Calculated properties

Compound; Symmetry; Case; Functional; Mean N–O bond length over 2 bonds for the other of the two N atoms in the defect [Å]; Mean N–O distance (one N of the defect pair to 2 O neighbours) [Å]
monoclinic HfO2; P21/c; interstitial N next to interstitial N, charge +4, Ci symmetry; PBEsol at r²SCAN's lattice; 1.411; 1.411